DFT results

| Formula | Symmetry | Case | Theory | Result |
|---|---|---|---|---|
| Sn5CdTe6 | C2/m | +1% uniaxial strain along [010] | r2SCAN | longest Te bond length in the first coordination shell 3.226 Å; average transverse strain -0.313 % |
| Hg8SeTe7 | Pmm2 | -2.4% biaxial strain in the (001) plane | r2SCAN | longest Te bond length in the first coordination shell 2.851 Å; out-of-plane strain normal to (001) 3.336 % |
| In$_{3}$GaS$_{4}$Te$_{2}$ | Cm | external pressure of 6 GPa | r2SCAN | longest Te bond length in the first coordination shell 2.723 Å; relative volume change -15.58 % |
| BaAg$_{2}$SnSe$_{3}$Te | P1 | under biaxial strain of -1% in the (001) plane | r2SCAN | longest Te bond length in the first coordination shell 3.101 Å; out-of-plane strain normal to (001) 0.724 % |
| InGa$_{5}$Te$_{3}$Se$_{3}$ | Cm | external pressure of 1.5 GPa | r²SCAN+D3(BJ) | longest Te bond length in the first coordination shell 2.801 Å; relative volume change -6.109 % |
| Hf3Se4Te2 | C2/m | at 1.5 GPa | r²SCAN+D3(BJ) | longest Te bond length in the first coordination shell 2.863 Å; relative volume change -4.672 % |
| Ag$_{2}$Te$_{3}$ | Fdd2 | - | r2SCAN | longest Te bond length in the first coordination shell 3.241 Å |
| Ti4MoWSe2Te10 | Cm | -2% uniaxial strain along [010] | r²SCAN+rVV10 | longest Te bond length in the first coordination shell 2.795 Å; average transverse strain 0.610 % |